Computed values

Task: estimate the PBEsol result for amorphous solid Ru48W12C40 (melt-quench model) (remark: some light atoms bonded to each other; a learned potential made the glass).
Answer: minimum W–W interatomic distance 2.73 Å, minimum W–C nearest-neighbour separation 1.96 Å, minimum W–Ru nearest-neighbour separation 2.51 Å, minimum C–C interatomic distance 1.40 Å, minimum C–Ru nearest-neighbour separation 1.90 Å and minimum Ru–Ru interatomic distance 2.48 Å